DFT results

hexagonal MgPd5 in P-62m; PET-MAD-S 1.6 (machine-learned potential); E_f: -0.33 eV atom⁻¹
monoclinic Ga2AlAu3O6 in C2/m; MACE-MPA-0 (machine-learned potential); E_f: -1.51 eV atom⁻¹
tetragonal Al2InLi3Te6 in I-4; DFT (r2SCAN); E_f: -0.83 eV atom⁻¹
orthorhombic HfSr2S4 in Pbam; DFT (r2SCAN); E_f: -2.20 eV atom⁻¹
GaAlNSb in P3m1; r2SCAN+rVV10 (remark: doubtful: it includes the strain energy of another functional's geometry); E_f: -0.42 eV atom⁻¹
YNbO4 in Cmmm; DFT (PBEsol); E_f: -3.08 eV atom⁻¹
monoclinic AgCuB2O4 in C2; r2SCAN+D3(BJ); E_f: -1.59 eV atom⁻¹
monoclinic Cu2MgSiSe3Te in Cm; DFT (r2SCAN); E_f: -0.55 eV atom⁻¹
cubic TaHf3As in Pm-3m; vdW-DF; E_f: 0.49 eV atom⁻¹
monoclinic HgZn3Mg2O6 in C2; r2SCAN+D3(BJ)-ATM; E_f: -1.76 eV atom⁻¹
tetragonal Tl2AgAsTe2 in I-4m2; DFT (PBEsol); E_f: 0.01 eV atom⁻¹
monoclinic ordered K1.5Rb0.5AgBi in Pm; BLYP; E_f: -0.46 eV atom⁻¹
monoclinic ordered In0.5Ga0.5Te in Cm; rev-vdW-DF2; E_f: -0.26 eV atom⁻¹
BaLiMg2 in P4/mmm; MS0; E_f: 0.18 eV atom⁻¹
Ti4AsInN2 in P-6m2; r2SCAN+SOC (remark: doubtful: it includes the strain energy of another functional's geometry); E_f: -1.33 eV atom⁻¹
Zr2CdN in Cmcm; DFT (PBEsol); E_f: -1.11 eV atom⁻¹
cubic PdNb3 in Pm-3n; optPBE-vdW; E_f: -0.15 eV atom⁻¹
triclinic SnSc2Si3O11 in P1; MS1 (remark: doubtful: it includes the strain energy of another functional's geometry); E_f: -2.76 eV atom⁻¹
orthorhombic HfSr2Te4 in Pbam; DFT (PBEsol); E_f: -1.26 eV atom⁻¹
orthorhombic W6TaTi in Amm2; vdW-DF (remark: doubtful: it includes the strain energy of another functional's geometry); E_f: -0.06 eV atom⁻¹
Hf2ZrMoSi2 in Fmm2; optB86b-vdW; E_f: -0.62 eV atom⁻¹
orthorhombic WZrSi in Ima2; DFT (PBEsol); E_f: -0.47 eV atom⁻¹
cubic AgPd2Sb in Fm-3m; DFT (PBEsol); E_f: -0.31 eV atom⁻¹
Ga3B2As5 in R3m; DFT-LDA; E_f: -0.02 eV atom⁻¹